Computed values

We ran r2SCAN+D3(BJ) on PMCA CZTS (biaxial ε∥ = -2.4%, (001) plane) and found that its calculated minimum direct band gap is 0.347 eV. We ran optB88-vdW on AlAg2Cu in I4/mmm, tetragonal (remark: doubtful) and found that its average Fermi velocity is 12.24 10⁵ m/s. When NiPdV in P-6m2, hexagonal is calculated with r²SCAN, the mass density is 9.353 g cm⁻³, the average distance from each atom to its closest neighbor is 2.455 Å, the length of lattice vector a is 4.123 Å, the cell parameter along the c axis is 2.605 Å and the ⟨dNN⟩ (Pd site, 14-fold coordination) is 2.698 Å. When InGa4N5 in Imm2 is calculated with PET-OMat-S (machine-learned potential) (remark: without LO-TO splitting), the highest optical phonon frequency at Γ is 649 cm^-1.